amorphous In-Ga-O with In:Ga = 2:1, O atom (bonded to 2 In and 1 Ga; 2.96 Å from the defect) at an O vacancy holding one H (charge -1; as H on metal; the missing O was bonded to 2 In and 1 Ga; nearest metals Ga at 1.6 Å, In at 1.9 Å, In at 2.4 Å, In at 3.1 Å and Ga at 3.1 Å) by HSE06 on r2SCAN geometries (remark: such values missed their lab check; a learned potential made the glass; metals trap two of the electrons, and in HSE06 such forms are almost never as stable as charge +1) -> ¹⁷O quadrupole coupling C_Q (eQV_zz/h) 6.16 MHz
amorphous indium gallium zinc oxide with an atomic ratio of In:Ga:Zn = 1:1:2, O atom (bonded to 1 In and 3 Zn; 3.35 Å from the defect) at an O vacancy with one H 2.4 Å away (charge -1; as H on metal; the missing O was bonded to 1 In, 1 Ga and 2 Zn; the metals nearest to the vacant site are Zn at 1.5 Å, Zn at 1.6 Å, In at 2.0 Å, Ga at 3.0 Å and Ga at 3.6 Å) by HSE06 on r2SCAN geometries (remark: such values missed their lab check; a learned potential made the glass; it may ionize in a larger cell; metals trap two of the electrons, and in HSE06 such forms are almost never as stable as charge +1; includes a lasting rearrangement of the glass) -> ¹⁷O quadrupole coupling C_Q (eQV_zz/h) 1.85 MHz
amorphous indium gallium zinc oxide with an atomic ratio of In:Ga:Zn = 3:1:1, O atom (bonded to 3 In and 1 Ga at 2.07 to 2.57 Å), pristine, quenched model 7 by DFT (r2SCAN) (remark: such values missed their lab check; a learned potential made the glass; the sign means little, as η is near 1) -> ¹⁷O quadrupole coupling C_Q (eQV_zz/h) 3.15 MHz, EFG asymmetry parameter η 0.94
amorphous Ga-Zn oxide (Ga:Zn = 2:1), O atom (bonded to 3 Ga; 2.98 Å from the defect) at an O vacancy (charge +2; the missing O was bonded to 3 Ga; nearest metals Ga at 2.0 Å, Ga at 2.5 Å, Ga at 3.1 Å, Ga at 3.5 Å and Ga at 3.5 Å) by HSE06 on r2SCAN geometries (remark: such values missed their lab check; a learned potential made the glass) -> ¹⁷O quadrupole coupling C_Q (eQV_zz/h) 7.22 MHz
amorphous Ga-Zn-O with Ga:Zn = 1:1, O atom (bonded to 2 Ga and 1 Zn; 3.10 Å from the defect) at interstitial H (charge +1; as a hydroxyl; nearest metals Ga at 2.4 Å, Zn at 2.6 Å, Zn at 2.9 Å, Ga at 3.2 Å and Zn at 3.2 Å) by HSE06 on r2SCAN geometries (remark: such values missed their lab check; a learned potential made the glass; includes a lasting rearrangement of the glass) -> ¹⁷O quadrupole coupling C_Q (eQV_zz/h) 5.73 MHz
amorphous indium gallium zinc oxide with an atomic ratio of In:Ga:Zn = 2:1:3, O atom (bonded to 1 In and 3 Zn; 2.74 Å from the defect) at two interstitial H from a split H2 (charge 0; as one H on metal and a hydroxyl; the metals nearest to either H are Zn at 1.7 Å, Zn at 1.8 Å, Zn at 2.2 Å, In at 2.6 Å and In at 2.8 Å) by LAK on r2SCAN geometries (remark: such values missed their lab check; a learned potential made the glass) -> ¹⁷O quadrupole coupling C_Q (eQV_zz/h) -2.00 MHz
amorphous indium gallium zinc oxide with an atomic ratio of In:Ga:Zn = 3:2:1, O atom (bonded to 3 In and 1 Ga; 3.69 Å from the defect) at interstitial H (charge -1; as H on metal; nearest metals Zn at 1.8 Å, In at 1.9 Å, Ga at 2.6 Å, Ga at 3.0 Å and In at 3.0 Å) by LAK on r2SCAN geometries (remark: such values missed their lab check; a learned potential made the glass; usually not the lowest form at this charge) -> ¹⁷O quadrupole coupling C_Q (eQV_zz/h) -3.56 MHz
amorphous In-Zn oxide (In:Zn = 2:1), O atom (bonded to 3 In; 3.70 Å from the defect) at an O vacancy holding two H (charge +2; as one H on metal and a hydroxyl; the missing O was bonded to 4 In; nearest metals In at 2.1 Å, In at 2.3 Å, In at 2.3 Å, In at 2.7 Å and Zn at 3.7 Å) by HSE06 on r2SCAN geometries (remark: such values missed their lab check; a learned potential made the glass) -> ¹⁷O quadrupole coupling C_Q (eQV_zz/h) 5.91 MHz
amorphous indium gallium zinc oxide with an atomic ratio of In:Ga:Zn = 2:1:2, O atom (neighbours Ga at 1.87 Å (which has 4 O), Zn at 2.01 Å (5 O), In at 2.16 Å (5 O); 2.61 Å from the defect) at interstitial H (charge -1; as H on metal; nearest metals Zn at 1.6 Å, Ga at 1.8 Å, In at 2.8 Å, In at 3.1 Å and In at 3.3 Å) by DFT (r2SCAN) (remark: such values missed their lab check; a learned potential made the glass; usually not the lowest form at this charge) -> ¹⁷O quadrupole coupling C_Q (eQV_zz/h) -4.49 MHz, EFG asymmetry parameter η 0.89
amorphous indium gallium zinc oxide with an atomic ratio of In:Ga:Zn = 1:4:1, O atom (bonded to 1 In and 2 Ga; 2.67 Å from the defect) at an O vacancy holding one H (charge +1; as H on metal; the missing O was bonded to 1 In and 2 Ga; nearest metals Ga at 2.0 Å, In at 2.1 Å, Ga at 2.2 Å, Ga at 3.1 Å and In at 3.6 Å) by HSE06 on r2SCAN geometries (remark: such values missed their lab check; a learned potential made the glass) -> ¹⁷O quadrupole coupling C_Q (eQV_zz/h) 5.13 MHz
amorphous In2O3, O atom (bonded to 4 In; 3.45 Å from the defect) at interstitial H (charge -1; as a hydroxyl; nearest metals In at 2.6 Å, In at 2.7 Å, In at 2.7 Å, In at 2.7 Å and In at 2.9 Å) by LAK on r2SCAN geometries (remark: such values missed their lab check; a learned potential made the glass; it may ionize in a larger cell; metals trap two of the electrons, and in HSE06 such forms are almost never as stable as charge +1) -> ¹⁷O quadrupole coupling C_Q (eQV_zz/h) -1.01 MHz
amorphous In-Ga-O with In:Ga = 1:2, O atom (bonded to 3 Ga at 1.80 to 2.20 Å), pristine, quenched model 4 by DFT (r2SCAN) (remark: such values missed their lab check; a learned potential made the glass) -> ¹⁷O quadrupole coupling C_Q (eQV_zz/h) -4.16 MHz, EFG asymmetry parameter η 0.89
amorphous In-Ga-Zn oxide (In:Ga:Zn = 1:1:4), O atom (bonded to 3 In; 3.98 Å from the defect) at interstitial H (charge +1; as a hydroxyl; nearest metals Zn at 2.4 Å, Zn at 2.5 Å, Zn at 2.5 Å, Zn at 2.7 Å and In at 3.2 Å) by HSE06 on r2SCAN geometries (remark: such values missed their lab check; a learned potential made the glass) -> ¹⁷O quadrupole coupling C_Q (eQV_zz/h) 4.15 MHz
amorphous In-Ga-O with In:Ga = 1:5, O atom (bonded to 3 Ga; 2.94 Å from the defect) at interstitial H (charge -1; as H on metal; nearest metals Ga at 1.6 Å, In at 2.1 Å, Ga at 3.0 Å, Ga at 3.0 Å and Ga at 3.3 Å) by DFT (r2SCAN) (remark: such values missed their lab check; a learned potential made the glass; usually not the lowest form at this charge) -> ¹⁷O quadrupole coupling C_Q (eQV_zz/h) 5.21 MHz, EFG asymmetry parameter η 0.16
amorphous In-Ga-O with In:Ga = 1:1, O atom (neighbours Ga at 1.84 Å (which has 4 O), Ga at 1.86 Å (4 O), In at 2.16 Å (5 O); 3.61 Å from the defect) at an O vacancy (charge +2; the missing O was bonded to 1 In and 2 Ga; nearest metals Ga at 1.8 Å, In at 1.9 Å, Ga at 2.9 Å, Ga at 3.2 Å and In at 3.7 Å) by LAK on r2SCAN geometries (remark: such values missed their lab check; a learned potential made the glass; the sign means little, as η is near 1) -> ¹⁷O quadrupole coupling C_Q (eQV_zz/h) 4.77 MHz, EFG asymmetry parameter η 0.94
amorphous indium gallium zinc oxide with an atomic ratio of In:Ga:Zn = 2:1:1, O atom (bonded to 2 In and 2 Zn; 3.33 Å from the defect) at an O vacancy (charge +2; the missing O was bonded to 1 In, 2 Ga and 1 Zn; nearest metals In at 1.9 Å, Ga at 2.2 Å, Zn at 2.2 Å, Ga at 2.3 Å and Zn at 2.9 Å) by DFT (r2SCAN) (remark: such values missed their lab check; a learned potential made the glass) -> ¹⁷O quadrupole coupling C_Q (eQV_zz/h) 3.37 MHz, EFG asymmetry parameter η 0.79